According to PBEsol, BaTe in Fm-3m (on the lattice of PbTe) has a calculated smallest direct gap of 1.020 eV.

In experiments on SrS (NaCl structure, Fm-3m) at ambient pressure, the smallest direct gap is 4.83 eV (2 K, at X). According to PBE, B1 strontium sulfide (P = 8 GPa) has a calculated smallest direct gap of 2.696 eV.

At the HSEsol level, 3R-CuLaO2 shows a calculated smallest direct gap of 4.077 eV.

Measurements on unstrained SiC (3C, F-43m) find a smallest direct gap of 6.0 eV (298 K). At the GW (G0W0@PBE) level, 3C-silicon carbide (uniaxial [110] strain of +1%) shows a calculated smallest direct gap of 5.520 eV.